Calculated properties

Compound; Space group; Functional; Ionization energy [eV]
langbeinite sulfate of potash magnesia (100); -; r²SCAN; 6.58
Ag2Hg2CdTe4 (101); I-42m; r2SCAN+rVV10; 5.23
GdIn3O6 (111); Ia-3; r²SCAN; 6.05
MgNiMnF6 (110); P-421m; r2SCAN+U; 6.77